{"compound": "ordered Sn₀.₅Si₀.₂₅Ge₀.₂₅", "space_group": "P2/m, no. 10", "system": "1 + 1 superlattice", "method": "GFN1-xTB (tight binding)", "average volume per atom [Å3/atom]": 27.7}
{"compound": "indium(II) telluride", "system": "2D sheet", "method": "optB86b-vdW", "theoretical band gap E_g [eV]": 1.58}
{"compound": "KAgTa₂O₆ (potassium silver tantalum oxide)", "space_group": "P4/mmm, no. 123", "system": "2 + 2 superlattice", "method": "PBE", "average volume per atom [Å3/atom]": 12.9}
{"compound": "Hf6AlSn", "space_group": "Pm-3", "method": "PBEsol", "theoretical band gap E_g [eV]": 0.00}
{"compound": "platinum(IV) selenide", "system": "2D sheet", "method": "PBE+D3(BJ)", "E_vac − E_CBM [eV]": 4.30}
{"compound": "moly disulfide", "system": "2D sheet, two layers, turned 180°, S over S", "method": "WC", "VBM depth below vacuum [eV]": 5.73}
{"compound": "ordered Ta₀.₅Nb₀.₅SF₂", "space_group": "P4/mmm, no. 123", "system": "1 + 1 superlattice", "method": "PBEsol", "ρ_calc [g/cm³]": 4.485, "average nearest-neighbor distance [Å]": 2.098, "cell parameter a [Å]": 4.050, "cell parameter along the c axis [Å]": 9.345, "mean interatomic distance between tantalum and its 4 nearest neighbouring atoms [Å]": 2.025, "mean interatomic distance between niobium and its 4 nearest neighbouring atoms [Å]": 2.025}
{"compound": "In₄AlGaAs₄Sb₂", "space_group": "P3m1, no. 156", "system": "1 + 1 superlattice", "method": "PBEsol", "heat of formation [eV atom⁻¹]": -0.18}